compound & space group & theory & shear modulus (Hill average) [GPa] & Young's modulus (Hill average) [GPa] & elastic constant C11 [GPa] & elastic constant C12 [GPa] & elastic constant C13 [GPa] & elastic constant C33 [GPa] \\
\hline
tetragonal WRu2Zn & P4/mmm & PET-OMat-S (machine-learned potential) & 89.29 & 235.8 & 300.1 & 202.5 & 164.9 & 304.8 \\
CaInVF6 & P312 & PET-OMat-S (machine-learned potential) & 10.06 & 26.87 & 60.45 & 39.03 & 16.57 & 23.49 \\